First-principles data

BAsS4 (I-4, tetragonal) / r²SCAN / density 2.87 g/cm³ / energy above competing phases 98 meV/atom / cohesive energy 3.68 eV/atom
Li9Cr2F15 (P-3, trigonal) / r2SCAN+U (remark: the magnetic order is undecided) / net moment 0.23 μB/atom
CsBi2Br7 (P-1, triclinic) / r2SCAN+rVV10 / volume 35.8 Å³/atom
ThPaPt2 (P21/c, monoclinic) / r²SCAN / volume 23.5 Å³/atom
BaSrNCl (R3m) / HSE06 / calculated least direct gap 2.46 eV
Ca3Pt (Cmcm, orthorhombic) / LDA / density 4.67 g/cm³ / states at Fermi level 0.37 per eV per atom
BiGeSBr3 (P3m1, trigonal) / r2SCAN+D4 / volume 30.0 Å³/atom
NaSc3Bi2Te2 (R-3m, rhombohedral) / PBEsol / phonon-limited resistivity at 300 K along the best direction 31.87 μΩ cm / ratio of the highest to the lowest resistivity by direction 5.72 / phonon-limited resistivity at 77 K by Ziman's formula 7.04 μΩ cm / rise of the phonon-limited resistivity with temperature at 300 K 0.36 % per K / Drude lifetime of the electrons at 300 K 26.8 fs / plasma energy in PBEsol 2.04 eV
NaAlSi3 (I4mm, tetragonal) / PBEsol / net moment 0.00 μB/atom
PbTiF6 (R-3, rhombohedral) / r²SCAN / highest vibration at Γ, without the longitudinal shift 617 cm⁻¹
Li7B2 (P-3m1, trigonal) / PBEsol with the coupling to phonons / Sommerfeld coefficient γ 11.14 mJ/(mol K²)
TiWSb2O8 (P1, triclinic) / an optimally tuned hybrid with spin-orbit coupling / calculated band gap 3.44 eV
Sr3ScSbSe3 (P4/mmm, tetragonal) / r2SCAN+rVV10 / calculated Kane energy of the transition across the least direct gap 2.39 eV
BaLaCuS3 (P21/m) / HSE06 / calculated least direct gap 1.76 eV
CsAt (Fm-3m, cubic) / r2SCAN+rVV10 / density 4.74 g/cm³ / energy above competing phases 42 meV/atom
cubic perovskite CsCdF3 (Pm-3m, cubic), gap: own, wavelength: 589, thickness: 500 / r2SCAN with independent particles and r2SCAN's gap, at 589 nm / refractive index at 589 nm, if that lies below the direct gap 1.63 / birefringence at 589 nm, if that lies below the direct gap 0.000